crystal, symmetry, case, functional, remark, result
Zr3Pd4P2As2, I-42m, -, PBEsol, -, energy of formation -0.74 eV per atom
ZrSeTe, "P63mc, hexagonal", "sheet, layer count 3", HSE06+D3(BJ), -, calculated band gap 0.25 eV
GaTeSiAs, P3m1, -, GAM, -, mean electron mass 0.12 electron masses
Al12GeP7As2Sb2, P1, far pair, r²SCAN, -, shortest distance between the two Ge atoms 6.814 Å
Au4Ag7, "P-6m2, hexagonal", "neutral gold vacancy defect (Vac_Au) (11-fold site), Au-rich limit, 33-atom supercell", r²SCAN, doubtful, defect formation energy 0.63 eV
Ga4GeSiO10, "P-1, triclinic", "neutral gallium vacancy defect (Vac_Ga) (site 1 of 2), 32 atoms per supercell", r²SCAN, "doubtful: the cell, or its vacuum, may be too small for this result", mean outward shift of the defect site's first shell of neighbours 0.095 Å; largest shift of a host atom 0.239 Å
Rb2MoO2S2, C2/c, "(001) surface, 8.4 Å film", HSE06, -, ionization potential 6.35 eV
RhNiSi2, "P4mm, tetragonal", "antimony on the silicon site (Sb_Si) (next to 4 Ni, 2 Rh and 4 Si), 1/16 substitution", HSE06, -, substitution energy 1.23 eV
RbAmO2F2, "R-3m, rhombohedral", -, HSE12s, doubtful, calculated band gap 3.90 eV
AgCu6In, P-6m2, "Mn substituting for Cu (site 1 of 2), 1 in 18", PBEsol, -, density of states within about 0.4 eV of the Fermi level 0.309 states/eV per atom; spin polarisation near the Fermi level -12.50 %; net spin moment of the cell 4.033 μB; largest spin moment on one atom 3.619 μB
Ta3Ru2Al, "P4/mmm, tetragonal", "neutral ruthenium vacancy defect (Vac_Ru), 24 atoms per supercell", PBEsol, -, density of states within about 0.4 eV of the Fermi level 0.746 states/eV per atom
Ga8SiGe3O4, "C2, monoclinic", -, r²SCAN, -, density of states within about 0.4 eV of the Fermi level 0.097 states/eV per atom; energy of mixing from Ga2SiO and Ga2GeO in the I-42d structure 0.265 meV/atom